Simulation summary

Task: estimate the r2SCAN meta-GGA result for Ir₅Ta₄Sb₅ [I4̄, No. 82].
Answer: formation energy per atom -0.6 eV per atom

Task: estimate the rev-vdW-DF2 result for Ta₂Sn₃SSe₉ [P3m1, No. 156].
Answer: formation energy per atom -0.5 eV per atom